At the r²SCAN level, TiMoAl2 in No. 47 shows a total magnetic moment per atom of 0.00 μ_B/atom.
According to r²SCAN, Cr2ZnGe in No. 11 has a total magnetic moment per atom of 0.00 μ_B/atom.
According to B3LYP, ThTaN3 in No. 62 has a total magnetic moment per atom of 0.00 μ_B/atom.
According to r²SCAN, Ni3Ga2As in No. 31 has a total magnetic moment per atom of 0.00 μ_B/atom.
According to r²SCAN, GaSi3N5 in P63/mmc has a total magnetic moment per atom of 0.00 μ_B/atom.
At the GGA-PBEsol level, CaLaNi6Cu4 in No. 191 shows a total magnetic moment per atom of 0.00 μ_B/atom.
According to r²SCAN, YMgCo4 in No. 216 has a total magnetic moment per atom of 0.93 μ_B/atom.
According to r²SCAN, V4C in I41/amd has a total magnetic moment per atom of 0.00 μ_B/atom.
At the r2SCAN+rVV10 level, InSbO3 in No. 14 shows a total magnetic moment per atom of 0.00 μ_B/atom.
According to r²SCAN, Co2ZrO4 in I41/a has a total magnetic moment per atom of 0.00 μ_B/atom.
At the r2SCAN+rVV10 level, Zn9Be2Mn2As2Te10 in No. 156 shows a total magnetic moment per atom of 0.00 μ_B/atom.
At the r2SCAN+rVV10 level, Zn2In2Se5 in C2 shows a total magnetic moment per atom of 0.00 μ_B/atom.
According to r2SCAN+U, FeAlO3 in R3c has a total magnetic moment per atom of 0.00 μ_B/atom. Measurements on FeAlO3 (orthorhombic, Pna21) find a saturation moment per atom of 0.08 μB (powder, approximate, spontaneous magnetization per Fe).
At the r²SCAN level, Sr3WTe5 in No. 2 shows a total magnetic moment per atom of 0.00 μ_B/atom.
At the r²SCAN level, Ru3Si in No. 11 shows a total magnetic moment per atom of 0.00 μ_B/atom.
According to r2SCAN+rVV10, ZrAu2AsP in No. 59 has a total magnetic moment per atom of 0.00 μ_B/atom.
At the r²SCAN level, In9B in No. 12 shows a total magnetic moment per atom of 0.00 μ_B/atom.
According to vdW-DF3-opt2, Ge2SbTe2 in R-3m has a total magnetic moment per atom of 0.00 μ_B/atom.
According to HSE, ordered CaMg0.5Zn0.5AsCl in No. 156 has a total magnetic moment per atom of 0.00 μ_B/atom.
At the r2SCAN+rVV10 level, wurtzite LiBr in P63mc shows a total magnetic moment per atom of 0.00 μ_B/atom.
According to r²SCAN, LiTlCd3Zn7Co2S13 in No. 8 has a total magnetic moment per atom of 0.00 μ_B/atom.
At the r²SCAN level, Ti2SiO6 in I-4 shows a total magnetic moment per atom of 0.00 μ_B/atom.
According to r2SCAN+U, Mg6Ni4Mn5O20 in No. 5 (remark: the magnetic order is undecided) has a total magnetic moment per atom of 0.20 μ_B/atom.
According to r²SCAN, Ti2Zn5Sn in No. 123 has a total magnetic moment per atom of 0.00 μ_B/atom.
At the HSE level, PtTi3O8 in No. 47 shows a total magnetic moment per atom of 0.00 μ_B/atom.
At the r2SCANh level, GaTi2TaO8 in P21/m shows a total magnetic moment per atom of 0.00 μ_B/atom.
According to r²SCAN, Zn3O in No. 63 has a total magnetic moment per atom of 0.00 μ_B/atom.
At the r²SCAN level, BaNi3Se4 in No. 191 shows a total magnetic moment per atom of 0.00 μ_B/atom.
At the r²SCAN level, TaNi2 in I4/mmm shows a total magnetic moment per atom of 0.00 μ_B/atom.
According to r²SCAN, YScO3 (yttrium orthoscandate) in No. 148 has a total magnetic moment per atom of 0.00 μ_B/atom.
According to HSE, Fe3Ga5O12 in No. 164 has a total magnetic moment per atom of 0.00 μ_B/atom.
At the r2SCAN+rVV10 level, TiMnAuP in No. 129 (remark: the magnetic order is undecided) shows a total magnetic moment per atom of 0.00 μ_B/atom.